Calculated properties

* W2S3Te (space group P2/m), sheet, 3 layers: HSE06+D3 effective mass of electrons 0.52 m_e
* BaRh2In (space group R-3m), (10-10) surface, 8.0 Å film: HISS electronic DOS in a window of about ±0.2 eV centered on the Fermi energy 0.310 states/eV per atom